{"formula": "amorphous Ga-Zn oxide (Ga:Zn = 1:5)", "case": "Zn atom (bonded to 4 O at 1.96 to 2.05 Å), defect-free, quenched sample 5", "xc": "HSE06 on r2SCAN geometries", "remark": "such values missed their lab check; a learned potential made the glass", "C_Q(⁶⁷Zn) [MHz]": 19.5}
{"formula": "amorphous InZnO_x (In/Zn = 1/5)", "case": "Zn atom (bonded to 3 O; 3.77 Å from the defect) at an O vacancy holding one H (charge +1; as H on metal; the missing O was bonded to 4 Zn; nearest metals Zn at 1.9 Å, Zn at 2.0 Å, Zn at 2.1 Å, Zn at 2.1 Å and Zn at 3.5 Å)", "xc": "r2SCAN meta-GGA", "remark": "such values missed their lab check; a learned potential made the glass", "C_Q(⁶⁷Zn) [MHz]": 51.1, "electric-field-gradient (EFG) asymmetry η": 0.44}
{"formula": "amorphous oxide with a metal composition of In:Ga:Zn = 1:1:2", "case": "Zn atom (bonded to 4 O; 3.39 Å from the defect) at an O vacancy (charge +2; the missing O was bonded to 1 Ga and 3 Zn; nearest metals Zn at 2.1 Å, Zn at 2.3 Å, Ga at 2.9 Å, Zn at 2.9 Å and Zn at 3.4 Å)", "xc": "LAK on r2SCAN geometries", "remark": "such values missed their lab check; a learned potential made the glass", "C_Q(⁶⁷Zn) [MHz]": -10.8}
{"formula": "amorphous In-Ga-Zn oxide (In:Ga:Zn = 1:3:6)", "case": "Zn atom (with a share of the trapped electrons; neighbours O at 1.97, 2.08 and 2.19 Å; nearest metal Ga at 2.56 Å; 1.3 Å from the defect) at an O vacancy (charge 0; the missing O was bonded to 1 Ga and 2 Zn; nearest metals Zn at 1.3 Å, Ga at 1.6 Å, Ga at 2.8 Å, Zn at 2.9 Å and Zn at 3.4 Å)", "xc": "r2SCAN meta-GGA", "remark": "such values missed their lab check; a learned potential made the glass", "C_Q(⁶⁷Zn) [MHz]": -21.7, "electric-field-gradient (EFG) asymmetry η": 0.61}
{"formula": "amorphous InZnO_x (In/Zn = 1/2)", "case": "Zn atom (bonded to 4 O at 1.95 to 2.03 Å) (the higher in coupling of 2 such), quenched structure 6, no defects", "xc": "r2SCAN meta-GGA", "remark": "such values missed their lab check; a learned potential made the glass", "C_Q(⁶⁷Zn) [MHz]": 15.4, "electric-field-gradient (EFG) asymmetry η": 0.88}
{"formula": "amorphous InZnO_x (In/Zn = 2/1)", "case": "Zn atom (bonded to 4 O; 3.16 Å from the defect) at an O vacancy (charge +2; the missing O was bonded to 3 In and 1 Zn; nearest metals In at 2.0 Å, Zn at 2.4 Å, In at 2.5 Å, In at 2.6 Å and Zn at 3.2 Å)", "xc": "r2SCAN meta-GGA", "remark": "such values missed their lab check; a learned potential made the glass", "C_Q(⁶⁷Zn) [MHz]": 20.2, "electric-field-gradient (EFG) asymmetry η": 0.14}
{"formula": "amorphous oxide with a metal composition of In:Ga:Zn = 2:1:2", "case": "Zn atom (neighbours O at 1.92, 1.95 and 2.08 Å; H at 1.62 Å; nearest metal In at 2.83 Å; 1.62 Å from the defect) at an O vacancy holding one H (charge -1; as H on metal; the missing O was bonded to 3 In and 1 Zn; nearest metals In at 1.8 Å, In at 2.2 Å, Zn at 2.2 Å, In at 2.3 Å and Zn at 3.7 Å)", "xc": "r2SCAN meta-GGA", "remark": "such values missed their lab check; a learned potential made the glass; it may ionize in a larger cell; metals trap two of the electrons, and in HSE06 such forms are almost never as stable as charge +1", "C_Q(⁶⁷Zn) [MHz]": 27.4, "electric-field-gradient (EFG) asymmetry η": 0.13}
{"formula": "amorphous InZnO_x (In/Zn = 1/1)", "case": "Zn atom (bonded to 4 O; 3.44 Å from the defect) at an O vacancy holding one H (charge -1; as H on metal; the missing O was bonded to 3 In; nearest metals In at 2.1 Å, In at 2.2 Å, In at 2.3 Å, Zn at 3.1 Å and Zn at 3.2 Å)", "xc": "LAK on r2SCAN geometries", "remark": "such values missed their lab check; a learned potential made the glass; it may ionize in a larger cell; metals trap two of the electrons, and in HSE06 such forms are almost never as stable as charge +1", "C_Q(⁶⁷Zn) [MHz]": 36.1}
{"formula": "amorphous oxide with a metal composition of In:Ga:Zn = 2:1:3", "case": "Zn atom (bonded to 4 O; 3.48 Å from the defect) at an O vacancy (charge 0; the missing O was bonded to 3 In and 1 Zn; nearest metals Zn at 1.9 Å, In at 1.9 Å, In at 2.1 Å, In at 2.3 Å and Ga at 3.3 Å)", "xc": "LAK on r2SCAN geometries", "remark": "such values missed their lab check; a learned potential made the glass", "C_Q(⁶⁷Zn) [MHz]": 34.4}
{"formula": "amorphous GaZnO_x (Ga/Zn = 1/1)", "case": "Zn atom (bonded to 4 O; 2.92 Å from the defect) at an O vacancy holding one H (charge +1; as H on metal; the missing O was bonded to 2 Ga and 1 Zn; nearest metals Ga at 1.8 Å, Zn at 2.1 Å, Ga at 2.8 Å, Zn at 2.9 Å and Ga at 3.2 Å)", "xc": "LAK on r2SCAN geometries", "remark": "such values missed their lab check; a learned potential made the glass", "C_Q(⁶⁷Zn) [MHz]": -14.9}
{"formula": "amorphous InZnO_x (In/Zn = 1/3)", "case": "Zn atom (bonded to 3 O; to 4 O without the defect; 2.20 Å from the defect) at an O vacancy with one H 2.2 Å away (charge -1; as H on metal; the missing O was bonded to 1 In and 3 Zn; the metals nearest to the vacant site are Zn at 1.6 Å, In at 1.9 Å, Zn at 2.1 Å, Zn at 2.2 Å and Zn at 3.2 Å)", "xc": "HSE06 on r2SCAN geometries", "remark": "such values missed their lab check; a learned potential made the glass; the structure isn't a minimum in HSE06; it may ionize in a larger cell; metals trap two of the electrons, and in HSE06 such forms are almost never as stable as charge +1", "C_Q(⁶⁷Zn) [MHz]": 45.0}
{"formula": "amorphous GaZnO_x (Ga/Zn = 1/2)", "case": "Zn atom (bonded to 4 O at 1.93 to 1.99 Å), quenched structure 3, no defects", "xc": "HSE06 on r2SCAN geometries", "remark": "such values missed their lab check; a learned potential made the glass", "C_Q(⁶⁷Zn) [MHz]": -17.1}
{"formula": "amorphous In-Ga-Zn oxide (In:Ga:Zn = 5:1:6)", "case": "Zn atom (bonded to 4 O at 1.96 to 2.05 Å), defect-free, quenched sample 7", "xc": "HSE06 on r2SCAN geometries", "remark": "such values missed their lab check; a learned potential made the glass", "C_Q(⁶⁷Zn) [MHz]": 23.6}
{"formula": "amorphous oxide with a metal composition of In:Ga:Zn = 3:1:1", "case": "Zn atom (neighbours O at 1.96, 2.00, 2.18 and 2.29 Å; H at 1.57 Å; nearest metal Ga at 2.94 Å; 1.57 Å from the defect) at interstitial H (charge -1; as H on metal; nearest metals Zn at 1.6 Å, In at 2.0 Å, In at 2.7 Å, Ga at 3.1 Å and In at 3.4 Å)", "xc": "r2SCAN meta-GGA", "remark": "such values missed their lab check; a learned potential made the glass; usually not the lowest form at this charge; the sign means little, as η is near 1", "C_Q(⁶⁷Zn) [MHz]": -21.1, "electric-field-gradient (EFG) asymmetry η": 0.94}
{"formula": "amorphous oxide with a metal composition of In:Ga:Zn = 1:1:4", "case": "Zn atom (bonded to 5 O at 2.01 to 2.15 Å), quenched structure 5, no defects", "xc": "HSE06 on r2SCAN geometries", "remark": "such values missed their lab check; a learned potential made the glass", "C_Q(⁶⁷Zn) [MHz]": 18.8}